C2H5 on CO/Rh(111) at a precoverage of 9.9 CO/nm², A = 1.01 nm² by r2SCAN+rVV10//rev-vdW-DF2 (remark: the same calculation in rev-vdW-DF2 missed its lab check on clean surfaces; the slab's lower magnetic state isn't used) => energy of formation from CH4(g) and H2(g) 1.42 eV, change in adsorption energy relative to the clean surface (positive = weaker binding) 0.47 eV
cyclic CH2CH2CHCHCH adsorbed on the Ir(100) surface by rev-vdW-DF2 (remark: this method missed its lab check) => energy of formation from CH4(g) and H2(g) 3.12 eV